DFT results

formula; space group; functional; free-carrier plasma energy without interband screening [eV]; unscreened plasma energy (minimum over polarisation directions) [eV]; lowest plasmon frequency [eV]; percentage of solar radiation absorbed by an opaque slab [%]; visible light transmittance of a 10 nm film [%]; spectral extent of optical hyperbolicity [eV]
Zr4BiSbP2; P-6m2; r²SCAN; 2.40; 2.12; 17.80; 48; 26; 0.00